1. gas-phase dissociative electron attachment e⁻ + BMe2(OtBu) → BMe2 + OtBu⁻: B2GP-PLYP-D3(BJ)//ωB97X-D3(BJ) (remark: not checked against measurements) thermodynamic threshold energy at 0 K 3.95 eV